Relaxed structures from a DFT study of interstitial O near the interface of amorphous HfO2 on amorphous Al2O3

They can include metastable forms and reference structures, such as a clean host or a free molecule. Learned potentials proposed many of the starting structures, and made any amorphous part.

A periodic cell (Al104Hf80O317, charge -1, net moment 1 μB), relaxed in HSE06:
501
Lattice="11 11 0 -11 11 0 0 0 23.3476" pbc="T T T"
Al 3.315 7.177 0.022
Al 3.319 18.172 0.032
O 0.758 4.533 0.126
O 0.776 15.519 0.165
Hf 0.057 6.562 0.257
Hf 1.204 9.521 0.347
Hf 0.059 17.548 0.275
Hf 1.201 20.527 0.321
Hf -6.309 13.26 0.41
Hf 4.714 13.303 0.436
O -1.328 3.068 0.488
O 3.749 5.473 0.526
O -8.597 11.201 0.494
O 2.425 11.182 0.534
O -1.301 14.058 0.537
O 3.77 16.464 0.537
O -3.88 7.257 0.599
O 7.078 7.253 0.689
Hf -2.812 12.829 0.833
Hf 8.178 12.81 0.781
Hf -6.479 9.991 0.994
Hf 4.506 10.005 0.979
Hf -2.939 8.932 1.102
Hf 8.039 8.94 1.072
O 1.738 7.621 1.164
O -0.963 8.207 1.169
O 1.741 18.631 1.17
O -1.004 19.186 1.15
O 4.416 7.854 1.321
O -6.576 7.821 1.353
O 8.595 10.959 1.439
O -2.416 10.964 1.505
O -3.531 4.99 1.594
O -3.464 15.983 1.582
O 0.981 1.955 1.655
O 1.022 12.952 1.696
Hf 5.414 5.799 1.777
O -4.689 9.804 1.836
O 6.306 9.85 1.797
Hf -5.646 5.822 1.872
O -5.924 14.739 1.945
O -0.818 5.629 2
O -6.599 12.108 1.983
O 4.408 12.146 1.996
O 5.073 14.751 1.955
O -0.779 16.633 2.026
Hf 0.052 3.768 2.128
Hf 0.087 14.776 2.173
O 0.863 9.874 2.344
O 0.803 20.904 2.298
O -7.642 9.923 2.618
O 7.062 12.744 2.578
O -3.929 12.757 2.646
O 3.417 9.931 2.651
Hf -8.657 11.742 2.727
Hf 2.366 11.731 2.764
O 1.626 4.405 3.029
Hf 2.906 7.978 3.062
O 1.644 15.422 3.085
Hf 2.883 18.983 3.083
Hf -0.376 19.39 3.133
Hf -0.338 8.355 3.157
O -2.554 9.023 3.18
O 8.416 9.036 3.161
Hf -2.571 5.263 3.343
O 3.885 6.257 3.274
Hf -2.562 16.265 3.331
O 3.894 17.262 3.328
Hf -3.611 10.886 3.387
Hf 7.365 10.882 3.384
O -1.455 3.479 3.52
O -4.4 6.462 3.504
O -1.459 14.479 3.537
O -4.398 17.442 3.47
O 1.173 7.185 3.703
Hf 5.317 13.622 3.66
Hf -5.696 13.658 3.671
O 1.141 18.254 3.712
O 3.51 12.816 4.144
O -7.518 12.852 4.098
O -1.565 6.958 4.181
O -1.586 17.972 4.168
O -3.904 3.937 4.319
O -3.926 14.964 4.344
O 8.978 11.546 4.448
O -9.734 11.849 4.413
O 1.274 11.866 4.441
Hf 2.591 5.128 4.545
O -2.038 11.555 4.497
O 4.542 15.217 4.621
O -6.498 15.267 4.619
Hf 2.646 16.122 4.635
Hf 7.45 7.902 4.722
O 6.331 9.706 4.711
Hf -3.509 7.923 4.759
O -4.606 9.747 4.768
O -7.735 8.526 4.944
O 3.246 8.474 4.95
O -0.221 9.162 4.985
Hf 8.399 13.481 5.032
O -0.257 20.163 4.982
O 6.476 12.503 5.106
Hf -2.616 13.505 5.052
O -4.55 12.573 5.168
O 1.877 3.511 5.536
Hf -0.226 11.124 5.481
Hf 10.779 11.11 5.473
O 1.927 14.495 5.586
Hf -5.265 5.55 5.652
O -3.225 6.006 5.717
Hf -5.238 16.509 5.691
O -3.23 17.017 5.733
O 5.728 7.516 5.843
O -5.206 7.581 5.897
Hf 4.647 9.243 6.03
Hf -6.339 9.294 6.041
O 1.372 17.049 6.046
O -0.866 5.116 6.127
O 1.45 6.072 6.075
Hf -0.414 7.188 6.092
O 4.178 11.22 6.092
O -6.828 11.267 6.079
Hf -8.362 12.637 6.066
Hf 2.645 12.61 6.103
O -0.896 16.098 6.131
Hf -0.425 18.18 6.059
O -0.723 2.054 6.157
O -2.402 8.59 6.247
O 8.54 8.601 6.211
O -0.709 13.075 6.174
O 3.838 16.859 6.472
O 3.948 5.639 6.842
O -9.58 11.024 6.801
O 1.403 11.021 6.813
O -2.867 3.171 6.879
O -6.714 13.818 6.919
O -2.855 14.189 6.896
Hf 0.694 4.134 7.039
O 4.368 13.772 7
Hf 0.668 15.127 7.03
Hf 5.645 12.189 7.215
Hf -5.385 12.292 7.233
O 0.931 8.208 7.334
O 0.951 19.209 7.304
O 9.918 10.615 7.403
O -1.125 10.654 7.395
O -4.696 4.986 7.51
Hf -2.533 5.102 7.461
O 7.735 11.808 7.493
Hf -2.519 16.115 7.502
Hf 7.953 9.82 7.591
Hf -3.101 9.865 7.557
O -3.304 11.86 7.573
O -4.625 16.011 7.573
O -5.134 10.143 7.683
O 5.91 10.059 7.679
Hf 2.586 17.961 7.667
O 1.616 2.419 7.819
Hf 2.544 6.935 7.771
O -7.292 8.713 7.849
O 1.63 13.412 7.831
O -1.381 17.947 7.832
O -1.377 6.907 7.852
O 3.729 8.645 7.856
Hf -1.566 1.796 8.064
Hf -1.576 12.806 8.084
Hf 0.677 20.951 8.349
O -0.918 3.811 8.399
O 1.612 5.229 8.427
Hf 0.618 9.955 8.354
O -0.894 14.802 8.413
O 1.507 16.355 8.415
Hf -6.282 15.235 8.469
Hf 4.91 15.012 8.632
O 3.906 11.737 8.678
O -7.108 11.839 8.677
O 6.019 13.324 8.922
O -5.099 13.54 8.861
O -2.698 9.213 9.331
O 4.139 16.882 9.296
O -0.007 0.819 9.356
O 8.412 9.209 9.377
Hf 4.295 9.857 9.44
Hf -6.708 9.979 9.437
O -0.006 11.826 9.361
O -2.64 5.474 9.504
O 4.073 6.005 9.544
Hf 2.236 12.63 9.612
Hf -8.789 12.698 9.629
O -2.531 16.483 9.554
O 3.245 3.51 9.735
O 2.095 10.337 9.698
O -8.864 10.377 9.733
O 3.202 14.504 9.659
O 1.888 7.246 9.875
Hf -1.63 7.339 9.851
O -0.139 8.773 9.899
Hf -1.495 18.317 9.86
O 2.305 18.315 9.94
O 0.051 19.684 9.899
O -2.121 2.193 9.966
O -5.246 8.502 10.024
O -2.105 13.198 9.998
O 5.801 8.451 10.169
Hf 2.21 16.217 10.292
Hf 2.221 5.288 10.386
O 5.881 10.903 10.427
O -5.131 11.034 10.391
O 0.808 3.798 10.542
Hf -1.421 4.069 10.503
Hf -1.349 15.034 10.531
O 0.839 14.741 10.555
Hf -6.508 7.171 10.845
Hf -5.513 13.031 10.789
O 5.614 14.947 10.759
Hf 5.62 12.843 10.868
O -5.39 15.066 10.88
O -0.562 6.057 11.022
O -0.363 17.027 10.986
O 3.489 8.884 11.098
Hf 7.315 9.581 11.094
Hf -3.787 9.65 11.057
O -7.372 9.001 11.247
O 3.73 12.483 11.233
Hf -0.818 0.865 11.278
Hf 4.666 7.187 11.252
Hf 1.424 8.821 11.293
Hf -0.788 11.828 11.298
O -7.339 12.459 11.256
Hf 1.533 19.922 11.363
O -2.665 7.895 11.488
O -2.483 18.874 11.501
O 1.251 1.451 11.594
O 1.318 12.405 11.575
O -2.725 11.261 11.75
O 8.238 11.315 11.729
O -2.801 4.409 12.01
Al -4.524 4.756 12.011
O -4.889 6.494 11.993
O 3.227 16.946 12.011
O -0.853 2.722 12.097
O 3.129 6.05 12.134
O 6.382 6.485 12.065
O -0.015 10.11 12.121
O -0.777 13.672 12.122
O -2.643 15.407 12.072
Al -4.354 15.738 12.053
O -0.033 21.123 12.086
Al 0.853 3.179 12.2
Al 0.927 14.125 12.225
O -4.562 13.057 12.626
Al 2.768 12.144 12.72
Al -8.295 12.2 12.743
O 6.459 13.041 12.702
Al -0.314 6.258 12.774
Al -0.186 17.243 12.753
O 1.146 18.451 12.819
O 1.026 7.461 12.852
Al -3.563 7.338 12.95
O -4.215 9.104 12.982
Al -3.331 18.338 13.023
O 0.606 4.765 13.067
O 7.133 9.122 13.064
O 0.716 15.744 13.077
O 4.733 8.22 13.246
O -8.895 10.434 13.209
O 2.226 2.927 13.336
O 2.132 10.444 13.257
Al -2.903 12.327 13.289
Al 8.091 12.296 13.322
O 2.264 13.841 13.385
O -1.995 6.296 13.542
O 4.291 11.559 13.586
O 9.801 11.728 13.649
O -1.827 17.302 13.57
Al 2.745 17.613 13.628
O -6.796 11.653 13.664
O -1.194 11.716 13.683
O -4.486 4.559 13.805
Al 2.628 6.666 13.772
O -4.376 15.608 13.837
Al -2.697 4.517 13.907
Al 0.332 10.659 13.884
Al 0.31 21.657 13.857
O -7.465 8.202 14.016
Al -2.585 15.528 14.009
Al -5.399 12.565 14.147
Al 5.618 12.487 14.177
O -2.412 2.792 14.282
Al -7.445 10.028 14.28
Al 3.592 9.962 14.27
O -2.383 13.784 14.271
O -4.007 11.487 14.489
O 4.345 16.875 14.502
Al 1.471 4.036 14.638
O 4.289 5.894 14.608
O 3.124 8.191 14.612
Al -4.203 9.733 14.644
O 7.016 11.436 14.551
O -4.281 7.31 14.719
Al 6.863 9.649 14.73
Al 1.51 15.083 14.665
O 0.866 1.209 14.817
O 6.874 7.328 14.761
Al -0.802 2.087 14.853
O 0.827 12.191 14.918
Al -0.81 13.097 14.904
Al -6.119 7.545 15.038
Al 4.953 7.564 15.039
Al -5.621 15.606 15.037
O 1.738 5.791 15.089
Al 5.332 15.582 15.086
O 1.924 16.843 15.064
O -0.229 9.655 15.232
O -0.21 20.649 15.205
O -0.218 3.776 15.285
O -5.844 9.538 15.306
O -5.811 13.834 15.317
O -0.18 14.801 15.323
O 5.179 9.522 15.379
O 5.179 13.755 15.364
O -2.817 9.196 15.605
O 3.133 10.921 15.749
O -2.696 5.187 15.774
O 8.184 9.18 15.826
O -7.973 10.818 15.788
O -2.545 16.162 15.803
Al -2.853 7.314 15.88
Al -2.736 18.257 15.932
O 2.335 3.198 15.996
Al -8.859 12.343 16.039
Al 2.172 12.383 16.024
O 2.392 14.226 15.991
O -1.093 7.057 16.174
O -0.973 18.075 16.195
Al -1.738 10.45 16.345
O -1.409 12.239 16.334
O 9.705 12.226 16.307
Al -0.954 5.001 16.398
Al -0.067 8.465 16.504
Al 9.264 10.473 16.459
Al -0.767 16.152 16.45
Al 0.041 19.49 16.496
O -6.651 7.366 16.705
Al 1.775 6.171 16.796
O -5.196 15.825 16.785
Al 2.21 17.266 16.799
O 4.9 7.32 16.854
O 5.785 15.795 16.861
Al 4.293 10.301 16.973
Al -6.644 10.415 17
Al 5.413 13.483 17.148
O 1.616 18.942 17.146
O 1.489 7.876 17.181
Al -5.545 13.604 17.166
Al -3.445 4.521 17.29
O -5.798 11.903 17.302
O 5.259 11.781 17.444
O -3.773 13.938 17.39
Al -3.413 15.793 17.402
O 0.709 16.495 17.363
O 0.354 5.433 17.483
O -3.666 7.236 17.486
O 7.121 13.76 17.466
O -3.449 17.872 17.536
O -1.684 3.833 17.644
O -0.729 9.709 17.646
O -3.046 11.007 17.59
O 8.032 11.186 17.649
Al -2.568 12.694 17.557
Al 8.699 12.91 17.561
O 2.998 5.341 17.698
O 2.466 12.573 17.736
O -0.644 20.73 17.654
Al 2.555 3.371 17.792
Al 4.685 5.794 17.773
Al -5.381 7.706 17.837
O -8.635 12.546 17.756
Al 2.489 14.425 17.784
O 3.161 16.216 17.874
O -5.465 9.433 18.039
O -1.403 15.411 17.99
O 5.518 9.511 18.066
Al 6.116 7.893 18.159
O -8.017 10.096 18.208
O 2.896 10.069 18.151
Al 6.522 10.887 18.407
O 4.329 14.204 18.421
O -6.716 14.303 18.397
Al 4.848 16.03 18.427
Al 2.088 8.647 18.68
Al -4.091 10.261 18.743
Al 2.145 19.675 18.674
O 1.206 3.6 19.002
O -3.239 5.148 18.965
O 1.162 14.574 18.967
O -1.926 13.029 19.144
Al 0.13 16.083 19.058
O -1.751 1.985 19.232
Al 0.243 5.094 19.227
O -5.669 6.6 19.16
O 5.388 6.602 19.212
Al -2.953 6.981 19.235
Al -0.331 10.415 19.227
Al 2.645 11.527 19.23
O -3.35 16.048 19.214
Al -8.29 11.525 19.26
Al -0.292 21.38 19.265
O 7.433 8.518 19.386
Al -2.893 17.777 19.428
Al -2.182 3.772 19.546
O -1.228 6.882 19.532
O -3.306 8.868 19.514
O 0.827 11.677 19.54
O -10.118 11.616 19.642
Al -2.162 14.782 19.628
O -1.18 17.796 19.61
O 0.675 9.036 19.676
O 0.701 19.981 19.667
O -7.918 7.942 19.949
O 3.089 7.948 19.917
O 1.181 6.352 19.982
O 1.179 17.254 19.968
O -4.278 11.433 20.117
O 6.654 11.513 20.072
Al 1.076 2.302 20.206
Al 0.988 13.346 20.22
O 5.387 15.448 20.218
O -8.18 13.029 20.259
O 2.74 13.005 20.285
Al -6.92 14.29 20.289
O 9.392 10.65 20.379
O -1.547 10.787 20.418
Al 3.972 14.229 20.37
O -0.769 4.285 20.506
Al 0.018 7.619 20.481
O 3.772 10.664 20.497
Al 8.274 12.23 20.516
O -5.529 15.374 20.471
Al 0.093 18.558 20.498
O -7.214 10.652 20.555
Al -2.734 12.28 20.587
O -0.691 15.173 20.572
Al 2.764 6.352 20.802
O 7.824 14.023 20.814
Al 2.735 17.328 20.794
Al 5.739 6.021 21.013
Al -5.262 6.095 20.965
O -3.716 6.968 20.956
O -3.076 14.033 21
O 3.005 4.574 21.084
Al 7.216 8.668 21.138
Al -7.002 8.912 21.146
Al 3.991 8.912 21.124
O 3.025 15.551 21.136
Al -3.734 8.701 21.215
Al 5.26 11.324 21.25
O -3.674 17.895 21.187
Al -5.716 11.338 21.257
O -5.926 13.208 21.439
O 5.051 13.276 21.424
O -5.314 9.365 21.512
O 5.67 9.404 21.491
Al 6.392 14.491 21.619
O -6.658 6.968 21.715
O 4.343 6.991 21.713
Al -4.592 14.489 21.712
O 0.49 2.462 21.887
O 0.506 13.411 21.944
Al 9.521 10.57 22.129
O 0.071 8.113 22.186
Al -1.453 10.604 22.157
O 0.105 19.114 22.194
O 8.482 11.983 22.28
Al -0.626 3.894 22.351
O -4.587 5.096 22.383
O 1.951 6.375 22.423
O -2.601 9.281 22.449
O 8.336 9.269 22.403
O -2.527 11.965 22.359
Al -0.62 14.862 22.381
O 1.958 17.361 22.435
O -4.661 16.092 22.591
O -1.554 5.539 22.72
O -1.532 16.543 22.737
O -7.851 8.975 22.793
O 3.125 8.989 22.763
Al 2.531 4.587 22.865
O -10.941 10.948 22.851
O 0.074 10.947 22.906
Al 2.524 15.583 22.905
O -5.819 11.359 23.039
O 5.157 11.404 23.019
O 2.826 2.83 23.225
O 2.849 13.824 23.245
Al 1.358 1.599 23.266
Al -3.223 5.724 23.334
Al 1.379 12.587 23.307
O -4.373 13.678 23.344
O 6.643 13.721 23.273
Al -3.213 16.784 23.304

A periodic cell (Al104Hf80O317, charge -2), relaxed in HSE06:
501
Lattice="11 11 0 -11 11 0 0 0 23.3476" pbc="T T T"
Al 3.318 7.177 0.029
Al 3.323 18.169 0.028
O 0.764 4.533 0.135
O 0.78 15.517 0.163
Hf 0.061 6.561 0.268
Hf 0.062 17.546 0.277
Hf 1.206 20.527 0.311
Hf 1.205 9.523 0.351
Hf -6.305 13.252 0.402
Hf 4.719 13.3 0.438
O -1.324 3.071 0.492
O 3.747 5.471 0.535
O -8.594 11.203 0.484
O 2.427 11.183 0.528
O -1.297 14.053 0.535
O 3.775 16.462 0.533
O -3.881 7.253 0.596
O 7.084 7.26 0.688
Hf -2.806 12.82 0.83
Hf 8.181 12.817 0.777
Hf -6.473 9.985 0.992
Hf 4.509 10.002 0.98
Hf -2.936 8.928 1.104
Hf 8.042 8.948 1.074
O 1.742 7.625 1.168
O -0.967 8.198 1.178
O 1.744 18.632 1.167
O -1.001 19.183 1.151
O -6.571 7.816 1.349
O 4.422 7.845 1.328
O 8.6 10.965 1.431
O -2.41 10.954 1.498
O -3.528 4.985 1.592
O -3.459 15.992 1.583
O 0.987 1.958 1.654
O 1.028 12.953 1.692
Hf 5.418 5.784 1.773
O -4.687 9.799 1.836
O 6.308 9.851 1.8
Hf -5.64 5.817 1.872
O -5.918 14.724 1.928
O -0.817 5.622 2.003
O -6.593 12.101 1.978
O 4.406 12.137 1.994
O 5.073 14.747 1.957
O -0.774 16.626 2.022
Hf 0.07 3.775 2.147
Hf 0.094 14.773 2.172
O 0.843 9.895 2.337
O 0.804 20.918 2.286
O -7.644 9.915 2.607
O 3.403 9.92 2.639
O -3.925 12.745 2.633
O 7.054 12.747 2.561
Hf -8.668 11.729 2.721
Hf 2.366 11.728 2.761
O 1.631 4.418 3.055
Hf 2.916 7.961 3.068
O 1.647 15.424 3.088
Hf 2.89 18.975 3.081
Hf -0.37 19.407 3.131
Hf -0.34 8.37 3.167
O -2.557 9.023 3.183
O 8.424 9.05 3.159
Hf -2.565 5.263 3.343
O 3.907 6.247 3.298
Hf -2.547 16.266 3.334
O 3.898 17.254 3.326
Hf -3.611 10.879 3.393
Hf 7.363 10.896 3.388
O -1.448 3.482 3.529
O -4.397 6.461 3.498
O -1.451 14.476 3.534
O -4.4 17.433 3.476
Hf -5.7 13.617 3.648
O 1.169 7.208 3.701
Hf 5.322 13.618 3.664
O 1.141 18.263 3.707
O -7.527 12.823 4.089
O 3.515 12.81 4.142
O -1.564 6.958 4.182
O -1.573 17.982 4.152
O -3.901 3.935 4.318
O -3.917 14.958 4.328
O 8.983 11.555 4.442
O -9.75 11.844 4.405
O 1.276 11.871 4.435
O -2.032 11.553 4.487
Hf 2.626 5.112 4.593
O -6.478 15.22 4.582
O 4.546 15.212 4.628
Hf 2.653 16.115 4.642
Hf 7.464 7.915 4.714
O 6.337 9.711 4.706
Hf -3.51 7.918 4.762
O -4.611 9.739 4.766
O -7.732 8.524 4.937
O 3.254 8.478 4.946
O -0.225 9.165 4.998
Hf -2.615 13.501 5.045
Hf 8.401 13.486 5.042
O -0.253 20.168 4.982
O 6.49 12.492 5.086
O -4.545 12.555 5.148
O 1.874 3.494 5.54
Hf -0.222 11.128 5.479
Hf 10.77 11.112 5.479
O 1.933 14.489 5.587
Hf -5.216 16.512 5.593
Hf -5.266 5.546 5.663
O -3.229 6.003 5.718
O -3.205 17.014 5.694
O 5.748 7.518 5.831
O -5.207 7.575 5.898
Hf 4.654 9.236 6.034
Hf -6.342 9.286 6.048
O 1.373 17.045 6.044
O -0.877 5.112 6.135
O 1.433 6.06 6.071
Hf -0.405 7.182 6.102
O 4.186 11.215 6.091
O -6.831 11.254 6.076
Hf -8.372 12.618 6.057
Hf 2.652 12.602 6.103
O -0.892 16.089 6.124
Hf -0.416 18.174 6.051
O -0.725 2.056 6.171
O -2.411 8.592 6.249
O 8.546 8.605 6.205
O -0.708 13.075 6.17
O 3.835 16.865 6.469
O 3.909 5.618 6.675
O -9.585 11.015 6.796
O 1.403 11.017 6.801
O -2.873 3.171 6.888
O -6.733 13.793 6.867
O -2.855 14.186 6.885
Hf 0.684 4.124 7.044
O 4.378 13.766 7.006
Hf 0.669 15.117 7.031
Hf 5.638 12.177 7.247
Hf -5.391 12.283 7.24
O 0.94 8.193 7.342
O 0.949 19.206 7.305
O 9.915 10.614 7.406
O -1.128 10.657 7.389
O -4.701 4.988 7.519
Hf -2.536 5.106 7.468
O 7.73 11.805 7.506
O -4.647 16.013 7.493
Hf -2.529 16.111 7.483
Hf 7.955 9.815 7.594
Hf -3.102 9.868 7.558
O -3.308 11.863 7.567
O 5.918 10.038 7.678
O -5.134 10.143 7.68
Hf 2.585 17.962 7.677
O 1.619 2.409 7.823
Hf 2.575 6.901 7.768
O 3.737 8.636 7.849
O 1.637 13.401 7.827
O -1.385 17.939 7.813
O -1.385 6.912 7.855
O -7.294 8.714 7.855
Hf -1.574 1.798 8.08
Hf -1.576 12.8 8.083
Hf 0.618 9.941 8.344
Hf -6.326 15.239 8.345
O -0.921 3.814 8.409
O 1.602 5.212 8.421
O -0.893 14.793 8.405
O 1.505 16.349 8.414
Hf 0.673 20.954 8.354
O 3.929 11.724 8.676
O -7.097 11.849 8.673
Hf 4.915 15.003 8.65
O -5.103 13.582 8.827
O 6.026 13.322 8.937
O 3.987 5.972 9.32
O -2.713 9.226 9.336
O 4.138 16.877 9.296
O -0.021 0.819 9.361
O 8.409 9.186 9.372
Hf 4.306 9.836 9.446
O -0.018 11.826 9.356
O -2.646 5.481 9.507
Hf -6.707 9.995 9.452
O -2.527 16.47 9.538
Hf 2.233 12.612 9.614
Hf -8.79 12.707 9.641
O 3.325 3.46 9.729
O -8.867 10.389 9.729
O 2.085 10.354 9.66
O 3.203 14.497 9.66
Hf -1.48 18.298 9.846
O 1.871 7.244 9.898
Hf -1.645 7.352 9.858
O -0.154 8.782 9.894
O 2.309 18.309 9.937
O 0.058 19.677 9.892
O -2.114 2.213 9.976
O -5.259 8.514 10.026
O -2.113 13.196 9.993
O 5.785 8.469 10.26
Hf 2.201 16.204 10.294
Hf 2.331 5.322 10.372
O 5.916 10.906 10.402
O -5.137 11.064 10.384
O 0.875 3.839 10.545
Hf -1.404 4.097 10.51
O 0.848 14.704 10.542
Hf -1.348 15.019 10.527
Hf -6.521 7.175 10.838
Hf -5.569 13.098 10.755
O 5.61 14.935 10.769
Hf 5.622 12.822 10.886
O -5.414 15.096 10.95
O -0.602 6.076 11.046
O -0.332 17.002 10.963
O 3.443 8.969 11.102
Hf 7.347 9.577 11.106
Hf -3.807 9.674 11.06
O -7.383 9.005 11.249
O 3.726 12.459 11.227
Hf -0.828 0.897 11.288
Hf 1.405 8.816 11.3
Hf -0.792 11.815 11.295
O -7.356 12.419 11.263
Hf 1.525 19.931 11.366
O -2.685 7.913 11.489
O -2.435 18.857 11.486
O 1.242 1.466 11.601
Hf 4.699 7.396 11.602
O 1.319 12.371 11.576
O -2.727 11.263 11.749
O 8.231 11.346 11.721
O -2.807 4.412 12.009
Al -4.529 4.758 12.011
O -4.9 6.495 11.988
O 3.229 16.941 12.007
O -0.833 2.762 12.088
O 6.448 6.516 12.128
O -0.041 10.099 12.122
O -0.769 13.66 12.118
O -2.629 15.407 12.07
Al -4.337 15.775 12.069
O -0.04 21.134 12.075
Al 0.874 3.215 12.194
O 3.133 6.146 12.16
Al 0.941 14.094 12.217
O -4.583 13.045 12.601
Al 2.773 12.09 12.722
O 6.436 13.018 12.728
Al -0.165 17.224 12.734
Al -0.324 6.266 12.79
Al -8.309 12.201 12.752
O 1.15 18.446 12.807
Al -3.579 7.347 12.947
O 1 7.484 12.889
O -4.238 9.113 12.984
Al -3.253 18.36 13.047
O 0.599 4.78 13.085
O 7.315 9.152 13.086
O 0.745 15.727 13.053
O -8.904 10.427 13.207
O 2.233 2.939 13.338
O 4.732 8.4 13.265
O 2.11 10.391 13.258
Al -2.92 12.331 13.278
Al 8.066 12.273 13.342
O 2.268 13.809 13.383
O -2.012 6.304 13.55
O 4.283 11.501 13.571
O 9.8 11.74 13.636
O -1.784 17.285 13.573
Al 2.745 17.606 13.623
O -6.819 11.662 13.688
O -1.206 11.707 13.685
O -4.494 4.556 13.803
Al 2.579 6.751 13.85
Al -2.705 4.513 13.904
Al 0.323 10.642 13.888
O -4.355 15.613 13.852
Al 0.3 21.658 13.85
O -7.468 8.197 14.015
Al -2.569 15.526 14.015
Al -5.413 12.583 14.128
Al 5.592 12.429 14.192
O -2.42 2.786 14.277
Al 3.583 9.845 14.256
Al -7.456 10.026 14.284
O -2.384 13.78 14.264
O -4.023 11.501 14.487
O 4.337 16.863 14.504
Al 1.468 4.037 14.643
O 4.308 5.932 14.587
Al -4.217 9.748 14.644
O 7.006 11.399 14.568
O -4.293 7.307 14.715
Al 6.87 9.581 14.742
Al 1.512 15.07 14.652
O 0.863 1.209 14.813
Al -0.808 2.09 14.847
O 6.897 7.39 14.772
O 3.014 8.17 14.859
O 0.822 12.18 14.915
Al -0.813 13.087 14.896
Al -6.122 7.536 15.036
Al -5.616 15.636 15.031
O 1.728 5.771 15.113
Al 4.857 7.622 15.068
Al 5.322 15.561 15.079
O 1.914 16.838 15.055
O -0.252 9.656 15.245
O -0.211 20.644 15.192
O -0.222 3.77 15.291
O -5.855 9.542 15.31
O -5.817 13.856 15.302
O -0.185 14.803 15.307
O 5.194 9.511 15.438
O 5.173 13.733 15.364
O -2.832 9.198 15.599
O 3.152 10.922 15.73
O -2.697 5.183 15.773
O -7.995 10.803 15.795
O -2.544 16.162 15.81
Al -2.857 7.312 15.868
O 8.186 9.185 15.889
O 2.331 3.19 15.999
Al -8.865 12.338 16.041
Al 2.184 12.368 16.008
O 2.391 14.221 15.981
Al -2.742 18.282 15.965
O -1.098 7.057 16.177
O -0.979 18.081 16.21
Al -1.739 10.447 16.338
O -1.412 12.239 16.333
O 9.692 12.23 16.303
Al -0.952 5.001 16.399
Al -0.77 16.152 16.445
Al -0.072 8.465 16.517
Al 9.25 10.485 16.484
Al 0.039 19.498 16.489
O -6.653 7.364 16.703
Al 1.776 6.189 16.808
O -5.202 15.822 16.79
Al 2.205 17.264 16.788
O 4.907 7.311 16.881
O 5.782 15.789 16.852
Al 4.29 10.289 16.965
Al -6.649 10.417 16.994
Al 5.411 13.472 17.147
Al -5.551 13.617 17.148
O 1.613 18.941 17.141
O 1.444 7.865 17.247
Al -3.449 4.519 17.286
O -5.815 11.915 17.285
O -3.777 13.938 17.384
Al -3.418 15.794 17.403
O 0.707 16.493 17.356
O 0.353 5.426 17.489
O -3.669 7.239 17.48
O 5.256 11.774 17.454
Al -2.575 12.692 17.55
O 7.118 13.76 17.472
O -1.688 3.83 17.644
O -3.058 11.008 17.58
Al 8.701 12.92 17.568
O -3.454 17.861 17.556
O 2.994 5.342 17.707
O -0.742 9.71 17.656
O 8.036 11.198 17.681
O 2.464 12.572 17.726
O -0.627 20.747 17.652
Al 2.551 3.373 17.792
Al 4.683 5.789 17.788
Al -5.382 7.709 17.832
O -8.643 12.545 17.76
Al 2.487 14.42 17.771
O 3.158 16.214 17.862
O -5.469 9.436 18.038
O -1.396 15.409 17.993
O 5.503 9.51 18.106
Al 6.106 7.892 18.174
O -8.017 10.095 18.212
O 2.887 10.07 18.152
Al 6.515 10.886 18.415
O 4.327 14.203 18.417
O -6.718 14.306 18.398
Al 4.845 16.029 18.415
Al 2.081 8.656 18.7
Al -4.091 10.259 18.739
Al 2.143 19.672 18.67
O 1.208 3.599 19.01
O -3.237 5.153 18.959
O 1.167 14.575 18.962
O -1.934 13.024 19.138
Al 0.131 16.079 19.051
O -1.738 1.991 19.238
Al 0.248 5.094 19.232
O -5.672 6.598 19.153
O 5.387 6.595 19.233
Al -2.951 6.985 19.226
Al -0.333 10.42 19.229
Al 2.643 11.53 19.221
O -3.349 16.037 19.218
Al -8.288 11.524 19.262
Al -0.288 21.381 19.269
O 7.435 8.508 19.399
Al -2.896 17.767 19.436
Al -2.18 3.778 19.545
O -1.231 6.893 19.537
O -3.307 8.869 19.511
O 0.822 11.685 19.535
Al -2.158 14.776 19.625
O -1.184 17.789 19.618
O 0.672 9.05 19.703
O -10.113 11.612 19.655
O 0.699 19.976 19.666
O -7.919 7.94 19.945
O 3.086 7.95 19.93
O 1.176 6.353 19.998
O 1.179 17.251 19.965
O -4.28 11.432 20.113
O 6.654 11.514 20.08
Al 1.079 2.301 20.21
Al 0.988 13.351 20.217
O 5.386 15.447 20.213
O -8.177 13.027 20.263
O 2.74 13.004 20.28
Al -6.918 14.29 20.289
O 9.394 10.65 20.379
O -1.55 10.787 20.418
Al 3.971 14.228 20.363
O -0.771 4.292 20.51
Al 0.015 7.623 20.49
O 3.769 10.665 20.502
Al 8.276 12.232 20.51
O -5.524 15.369 20.479
Al 0.092 18.553 20.498
O -7.213 10.65 20.555
Al -2.735 12.277 20.585
O -0.685 15.162 20.57
Al 2.763 6.354 20.809
O 7.817 14.024 20.803
Al 2.735 17.325 20.791
O -3.717 6.967 20.948
Al 5.736 6.017 21.024
Al -5.261 6.093 20.957
O -3.069 14.03 21.004
O 3.009 4.575 21.087
Al 7.215 8.662 21.147
Al -7 8.908 21.141
Al 3.992 8.915 21.129
O 3.025 15.549 21.132
Al -3.732 8.698 21.212
O -3.673 17.886 21.203
Al -5.714 11.333 21.255
Al 5.259 11.325 21.251
O -5.923 13.203 21.44
O 5.048 13.277 21.423
O -5.313 9.361 21.507
O 5.671 9.401 21.499
Al 6.389 14.491 21.613
O -6.656 6.965 21.71
O 4.344 6.989 21.724
Al -4.586 14.485 21.716
O 0.493 2.466 21.89
O 0.512 13.41 21.943
Al 9.52 10.575 22.128
O 0.072 8.111 22.198
Al -1.453 10.599 22.157
O 0.109 19.111 22.194
O 8.487 11.991 22.274
Al -0.622 3.897 22.358
O -4.583 5.096 22.377
O 1.954 6.374 22.431
O -2.599 9.273 22.447
O 8.339 9.272 22.404
O -2.531 11.957 22.357
Al -0.617 14.859 22.381
O 1.961 17.359 22.433
O -4.666 16.088 22.605
O -1.55 5.541 22.724
O -1.528 16.541 22.735
O -7.846 8.972 22.789
O 3.131 8.989 22.771
O -10.939 10.946 22.847
Al 2.533 4.587 22.869
O 0.074 10.944 22.901
Al 2.528 15.581 22.902
O -5.812 11.351 23.035
O 5.161 11.403 23.02
O 2.831 2.83 23.223
O 2.855 13.824 23.244
Al 1.362 1.604 23.265
Al -3.221 5.721 23.334
Al 1.386 12.588 23.304
O -4.368 13.67 23.342
O 6.644 13.723 23.267
Al -3.211 16.791 23.299
